1. underdense amorphous InGaZnO4 of density 5.53 g/cm³, O atom (neighbours Ga at 1.91 Å (which has 5 O), In at 2.22 Å (5 O), In at 2.24 Å (5 O), In at 2.26 Å (5 O); 2.45 Å from the defect) at an O vacancy holding one H (charge +1; as H on metal; the missing O was bonded to 3 In and 1 Ga; nearest metals Ga at 1.9 Å, In at 2.5 Å, In at 2.5 Å, In at 2.6 Å and Ga at 3.3 Å): LAK on r2SCAN geometries (remark: such values missed their lab check; a learned potential made the glass; the sign means little, as η is near 1) quadrupole coupling C_Q of ¹⁷O 1.06 MHz, field-gradient asymmetry η 0.86